At the DFT (PBEsol) level, a single tin atom on the (111) face of iridium (remark: the same calculation in r2SCAN+rVV10 missed its lab check on barriers) shows a lowest hopping diffusion barrier of 0.122 eV.
At the RPBE level, a single Mn adatom on Rh(111) under 1.5% of biaxial compression (remark: not checked against measurements) shows a lowest hopping diffusion barrier of 0.104 eV.
According to RPBE, a single Pt atom adsorbed on the Al(111) surface at a biaxial tensile strain of 1.5% (remark: not checked against measurements; the adatom is metastable, as it's lower once it enters or rearranges the surface) has a lowest hopping diffusion barrier of 0.086 eV and an energy barrier for the exchange mechanism with a surface atom of 0.212 eV.
At the RPBE level, an isolated Ir adatom on Pt(111) under 1.5% biaxial compressive strain (remark: not checked against measurements) shows a lowest hopping diffusion barrier of 0.271 eV.
At the rev-vdW-DF2 level, an isolated Sn atom on bare Si(100) with tilted surface dimers in p(2×2) order (remark: the same calculation in r2SCAN+rVV10 missed its lab check on barriers; assumes that the spin changes freely along the path) shows a lowest hopping diffusion barrier of 0.499 eV.
According to DFT (PBEsol), a single Ag adatom on monolayer MoS2 under 3% of biaxial tension (remark: the same calculation in r2SCAN+rVV10 missed its lab check on barriers) has a lowest hopping diffusion barrier of 0.080 eV.
At the RPBE level, a single fluorine atom on the (0001) face of hafnium (remark: the same calculation in r2SCAN+rVV10 missed its lab check on barriers; the program warned about an electronic state; the slab's magnetism may be an artefact) shows a lowest hopping diffusion barrier of 0.349 eV.
At the r2SCAN+rVV10 level, a single Al atom adsorbed on the Cu(100) surface at a biaxial tensile strain of 1.5% (remark: not checked against measurements) shows a lowest hopping diffusion barrier of 0.571 eV and an energy barrier for the exchange mechanism with a surface atom of 0.661 eV.